Calculated properties

Compound & System & Functional & Remark & Work function of the uncoated surface [eV] \\
\hline
bare Ir(111) & ordered monolayer of the carboxylic acid C5H10O2 (R-COOH → RCOO* + ½ H2, R = butyl), 5.24 molecules per nm², 1 per cell & r2SCAN+rVV10 on rev-vdW-DF2 geometries & not checked against measurements & 5.64 \\